Calculated properties

With PET-OMat-S (machine-learned potential), we obtain for Zr2PtSi2 (space group P4/mbm) a G_VRH of 79.80 GPa, a VRH-averaged elastic modulus E of 204.8 GPa, a C11 of 244.7 GPa, a C12 of 94.20 GPa, a C13 of 131.3 GPa and a C33 of 213.0 GPa. Calculations on In2Al2PAs3 (space group P3m1) (-2.4% (10-10) biaxial strain) with PET-MAD-S 1.6 (machine-learned potential) yield an energy difference ΔE with respect to the unstrained lattice of 11.18 meV per atom and an average in-plane normal stress (+ tensile, − compressive) of -3.119 GPa.